Computed values

Fe₃CoPt₃Ni₅ intermetallic (No. 47), [001], [100] shear strain component = +0.75% / DFT (PBE) / net magnetic moment 1.3 μB per atom